First-principles data

We ran rev-vdW-DF2 on ordered InSe0.5S0.5 (space group Cm, No. 8) (uniaxially strained by +1% along [010]) and found that its atomic volume is 25.6 Å^3/atom.
We ran OFR2 on MnRu2Sb (space group Fm-3m) and found that its atomic volume is 14.7 Å^3/atom.
We ran HISS on SrCr2C2 (space group I4/mmm, No. 139) (remark: doubtful) and found that its atomic volume is 15.2 Å^3/atom.
When Cs3KAu2AsP (space group Pm, No. 6) (under biaxial strain of -2% in the (001) plane) is calculated with PET-OMat-S (machine-learned potential), the atomic volume is 35.6 Å^3/atom.